Simulation summary

Crystal	System	Functional	Remark	Quadrupole coupling C_Q of ¹⁷O [MHz]	Field-gradient asymmetry η
amorphous InGaZnO4 of low density (5.24 g/cm³)	O atom (bonded to 2 In and 1 Ga; 3.41 Å from the defect) at an O vacancy (charge +2; the missing O was bonded to 1 In, 1 Ga and 1 Zn; nearest metals Ga at 2.1 Å, In at 2.4 Å, Zn at 2.4 Å, Zn at 2.8 Å and In at 3.2 Å)	r2SCAN	such values missed their lab check; a learned potential made the glass	5.13	0.68